Calculated properties

- Cu<sub>2</sub>LaSi<sub>2</sub> [#139]: PBEsol average DOS within approximately ±0.2 eV of the Fermi level 0.279 states/eV per atom, free-carrier plasma energy averaged over all directions 4.951 eV, free-carrier plasma energy in the ab plane 4.958 eV, intraband plasma frequency ω<sub>p</sub> (E ∥ c) 4.937 eV, bulk resistivity × MFP, directional mean 15.39 10⁻¹⁶ Ω m², basal-plane ρλ 15.92 10⁻¹⁶ Ω m²
- GeNi<sub>3</sub>PtSi<sub>3</sub> [#6], +1% uniaxial strain along [100]: MACE-MPA-0 (machine-learned potential) cell volume per atom 13.3 Å³/atom
- ZnSnPAs [I212121], -1% biaxial strain in the (001) plane: PBE longest center-to-vertex distance in the Zn coordination polyhedron 2.485 Å, out-of-plane strain normal to (001) 0.937 %
- GeO<sub>6</sub>Si<sub>2</sub> [#21], +2.4% biaxial strain in the (100) plane, other dimensions held: rigid-ion Morse (force field) strain-induced change in total energy 15.10 meV atom⁻¹, average in-plane stress (σ<sub>xx</sub> + σ<sub>yy</sub>)/2 (tensile > 0) 6.512 GPa
- CN<sub>3</sub>Zr<sub>4</sub> [#166], +2.4% biaxial strain in the (0001) plane: revPBE average DOS within approximately ±0.2 eV of the Fermi level 0.311 states/eV per atom
- B<sub>4</sub>Fe<sub>3</sub>Pt [#6]: BLYP spin polarization P close to the Fermi level -59.72 %, largest atomic spin magnetic moment 1.373 μ_B
- Co<sub>4</sub>Fe<sub>3</sub>Mn<sub>5</sub> [#47]: MACE-MPA-0 (machine-learned potential) lowest zone-center optical phonon frequency (negative if imaginary) 97.43 cm^-1
- Ga<sub>4</sub>S<sub>2</sub>SeTe [#38]: AM05 calculated E<sub>g</sub> 0.00 eV